DFT results

formula, space group, system, method, remark, result
bare (110)-oriented molybdenum surface, -, "B atom (in B2H5; bonded to 4 H and B) of the adsorbed product of the step B2H6 → H* + B2H5* (B2H6 dissociates at its B-H bond), at a coverage of 0.89/nm²", r2SCAN+rVV10, the product may have lower forms, distance from B to its nearest bonded H neighbour 1.19 angstrom; maximum bond distance r_max(B–H) 1.32 angstrom; d_B-B 1.78 angstrom; Δz above the uppermost heavy atom of the adsorbate-free surface 3.4 angstrom
amorphous In-Ga-O with In:Ga = 1:1, -, "O atom (bonded to 1 In and 2 Ga; 3.12 Å from the defect) at an O vacancy with one H 2.4 Å away (charge -1; as H on metal; the missing O was bonded to 1 In and 2 Ga; the metals nearest to the vacant site are Ga at 1.3 Å, In at 1.9 Å, Ga at 2.2 Å, Ga at 3.6 Å and In at 3.6 Å)", LAK on r2SCAN geometries, "such values missed their lab check; a learned potential made the glass; metals trap two of the electrons, and in HSE06 such forms are almost never as stable as charge +1", ¹⁷O QCC (C_Q) 4.85 MHz
amorphous In-Zn oxide (In:Zn = 1:2), -, "In atom (bonded to 6 O; 3.95 Å from the defect) at interstitial H (charge -1; as H on metal; nearest metals Zn at 1.8 Å, In at 1.9 Å, In at 2.3 Å, Zn at 2.8 Å and Zn at 3.2 Å)", LAK on r2SCAN geometries, "such values missed their lab check, which had only other elements; a learned potential made the glass; usually not the lowest form at this charge; includes a lasting rearrangement of the glass", ¹¹⁵In quadrupole coupling C_Q (eQV_zz/h) -143 MHz
Ni3 Si1, "Pm-3m, cubic", Cd_Ni, optB86b-vdW on r2SCAN geometries, not checked against measurements, heat of solution of cadmium (references: bulk Cd and bulk Ni) 1.96 eV
wurtzite GaN with 25% Ca and 12.5% Nb on the cation sublattice, -, "fully relaxed, single Ga30Ca12Nb6N48 SQS, single domain", DFT (LDA), not checked against measurements; functionals disagree widely, e33 0.61 C/m2
amorphous 1:2:1 indium-gallium-zinc oxide, -, "In atom (bonded to 6 O at 2.14 to 2.29 Å), quenched, defect-free, sample ID 7", HSE06 on r2SCAN geometries, "such values missed their lab check, which had only other elements; a learned potential made the glass", ¹¹⁵In quadrupole coupling C_Q (eQV_zz/h) -149 MHz
Al7BN8, Cm, "C on B's site, an ordered alloy", hybrid DFT (HSE06), a further charge may be stable; this method missed its lab check, lowest thermodynamically stable charge state -2 e
SnSSe (Se-Sn-S from the bottom) on SnSe2 bilayer in AbC BcA stacking, -, "stacking order: bottom → top, anions: uppercase, in-plane lattices: strained to match", optB86b-vdW, not checked against measurements, potential step (top vacuum minus bottom vacuum) -334.1 mV; wavenumber of the rigid-layer shear mode 12.9 1/cm; rigid-layer breathing mode frequency 26.8 1/cm
tetragonal GeO2, -, "Tc_Ge, charge +2, spin 1/2, about D2h symmetry, nucleus: O with 1 Tc at 1.88 Å and 2 Ge at 1.96 Å, 1.88 Å from the atom with the most spin, mean of 2 alike", hybrid DFT (HSE06), -, ¹⁷O A-tensor eigenvalue of smallest magnitude 0.22 MHz; ¹⁷O principal hyperfine coupling constant (middle by magnitude) -0.28 MHz; ¹⁷O principal hyperfine coupling constant (largest in magnitude) 5.39 MHz; core contribution to the ¹⁷O Fermi contact term -2.61 MHz
pristine (10-10)-oriented slab of wurtzite-phase ZnO, -, "surface O atom (bonded to 3 Zn, and to Sn of the adsorbate; 0.2 Å above the adsorbate-free surface's top heavy atom) beside the adsorbed product of the step Sn(NMe2)4 → Sn(NMe2)3* + NMe2*, at a coverage of 0.75/nm²", r2SCAN on r2SCAN+rVV10 geometries, the product may have lower forms, "ground-state Bader charge of O -1.28 e; Bader atomic charge q(O) in the core-hole final state, hole charge counted -0.82 e"
reaction SiH3Cl* → SiH2Cl* + H* on Si-terminated MnP-type RhSi(011) (axes b < a < c) precovered with 4.4 PF3 per nm², -, 1.58 nm² surface supercell, harmonic transition-state theory on optB88-vdW//rev-vdW-DF2, the same calculation in rev-vdW-DF2 missed its lab check on clean surfaces' barriers; an adsorbed state may be short-lived, log10 of the forward rate constant in s⁻¹ at 200 °C 8.1; log10 of the forward rate constant in s⁻¹ at 300 °C 8.5; log10 of the forward rate constant in s⁻¹ at 400 °C 8.8
zinc-blende GeSi, F-43m, Ta on Si's site, r2SCAN with HSE06 band edges, such peaks were too low in GaN, luminescence peak if a centre of charge -1 captures a hole radiatively 0.59 eV